First-principles data

post-perovskite calcium metastannate; hybrid DFT (HSE06); calculated direct band gap: 4.33 eV
CF4 in I-43m; hybrid DFT (HSE06); calculated direct band gap: 12.39 eV
Li$_{2}$GeS$_{3}$ (lithium metathiogermanate) in Cmc2$_{1}$; hybrid DFT (HSE06); calculated direct band gap: 3.75 eV
CsSbTeSe$_{3}$ in P$\bar{1}$; hybrid DFT (HSE06); calculated direct band gap: 1.67 eV; calculated band gap with SOC: 1.47 eV
NiV$_{2}$O$_{6}$ (nickel(II) metavanadate) in P2$_{1}$/c; DFT (r2SCAN); calculated direct band gap: 1.56 eV
Be3SiP2Se2 in P-4m2; hybrid DFT (HSE06); calculated direct band gap: 2.08 eV; calculated band gap with SOC: 2.00 eV
ordered Mg0.5Cd0.5Cl2 in No. 10; HSE06+D3; calculated direct band gap: 5.37 eV; theoretical density: 3.35 g/cm3; energy relative to the most stable decomposition products: 11 meV/atom
Cs$_{2}$CoO$_{3}$ in Cmcm; r²SCAN+U; calculated direct band gap: 1.79 eV; calculated band gap with SOC: 1.79 eV
Mg$_{2}$CdZnSi$_{3}$As$_{6}$S in P1; r²SCANh; calculated direct band gap: 2.41 eV; calculated band gap with SOC: 2.33 eV; theoretical density: 4.11 g/cm3; energy relative to the most stable decomposition products: 41 meV/atom
Li$_{3}$Hf$_{5}$Co$_{3}$Ni$_{2}$Ge$_{5}$ in C2; hybrid DFT (HSE06); calculated direct band gap: 1.50 eV
LiGaSn$_{2}$N$_{4}$ in I$\bar{4}$2m; hybrid DFT (HSE06); calculated direct band gap: 1.93 eV; theoretical density: 5.88 g/cm3; energy relative to the most stable decomposition products: 99 meV/atom
SrCdO2 in No. 156; DFT (r2SCAN); calculated direct band gap: 1.69 eV
Be$_{5}$Ge$_{2}$N$_{6}$ in P2$_{1}$2$_{1}$2; hybrid DFT (HSE06); calculated direct band gap: 4.47 eV; theoretical density: 4.30 g/cm3; energy relative to the most stable decomposition products: 45 meV/atom
CuB3SeS3 in No. 12; hybrid DFT (HSE06); calculated direct band gap: 2.35 eV
Ga$_{4}$Ge$_{3}$SiSe$_{4}$ in R$\bar{3}$m; hybrid DFT (HSE06); calculated direct band gap: 1.20 eV; calculated band gap with SOC: 1.17 eV
AlAsO4 in I-4; hybrid DFT (HSE06); calculated direct band gap: 6.61 eV; calculated band gap with SOC: 6.61 eV
HfSe$_{2}$S in P2$_{1}$/m; HSE06+D3; calculated direct band gap: 1.08 eV; theoretical density: 7.25 g/cm3; energy relative to the most stable decomposition products: -24 meV/atom
K6Mg3As4S12 in P-43m; hybrid DFT (HSE06); calculated direct band gap: 2.64 eV; theoretical density: 1.85 g/cm3; energy relative to the most stable decomposition products: 189 meV/atom
Li$_{2}$BeF$_{4}$ (dilithium tetrafluoroberyllate) in Cmcm; hybrid DFT (HSE06); calculated direct band gap: 10.62 eV
Cd2AsI in I-42d; hybrid DFT (HSE06); calculated direct band gap: 1.49 eV; calculated band gap with SOC: 1.32 eV
CuBe$_{2}$AlO$_{4}$ in P$\bar{3}$m1; hybrid DFT (HSE06); calculated direct band gap: 3.78 eV
CaPbSnSe3 in P3m1; hybrid DFT (HSE06); calculated direct band gap: 1.01 eV
MoSi$_{2}$N$_{4}$ in P6$_{3}$/mmc; hybrid DFT (HSE06); calculated direct band gap: 2.60 eV; theoretical density: 4.54 g/cm3; energy relative to the most stable decomposition products: -63 meV/atom
K$_{7}$GeO$_{4}$(PO$_{4}$) in P2$_{1}$; hybrid DFT (HSE06); calculated direct band gap: 4.66 eV; theoretical density: 2.71 g/cm3; energy relative to the most stable decomposition products: 27 meV/atom